{"compound": "o-HfO2", "space_group": "Pca21, No. 29", "system": "H-for-O substitution, Wyckoff site 4a, neighbours Hf: 4, O: 3, mean distance 2.33 Å, each chemical potential equal to the energy per atom of the pure element", "method": "r2SCAN with HSE06 band edges", "remark": "not checked against measurements", "E_form (E_F at midgap) [eV]": 4.44, "lowest-formation-energy charge state at midgap [e]": 1}
{"compound": "low-density a-InGaZnO4 model with ρ = 5.24 g·cm⁻³", "system": "In atom (bonded to 5 O; 2.57 Å from the defect) at interstitial H (charge +1; as a hydroxyl; nearest metals Ga at 2.4 Å, In at 2.6 Å, Zn at 3.2 Å, Zn at 3.4 Å and Ga at 3.8 Å)", "method": "DFT (r2SCAN)", "remark": "such values missed their lab check, which had only other elements; a learned potential made the glass; the structure isn't a minimum in HSE06", "¹¹⁵In NQCC (C_Q) [MHz]": 94, "quadrupolar asymmetry parameter η_Q": 0.38}